{"formula": "tantalum niobium germanide TaNbGe", "sg": "Fmmm, orthorhombic", "xc": "DFT (PBEsol)", "DOS within ~0.2 eV of E_F [states/eV per atom]": 0.632}
{"formula": "PdBaTe2O6", "sg": "C2/c, monoclinic", "xc": "DFT (r2SCAN)", "ε_s": 9}
{"formula": "Cd3ZnS2Te2", "sg": "Pmm2", "xc": "OFR2", "formation energy per atom [eV atom⁻¹]": -0.6}
{"formula": "Fe4AlGe3", "sg": "Im-3m", "xc": "hybrid DFT (HSE06)", "remark": "doubtful: the reference from which the result counts may be unsound", "E_mix (ref. FeAl and FeGe, both Pm-3m) [meV atom⁻¹]": -100.1}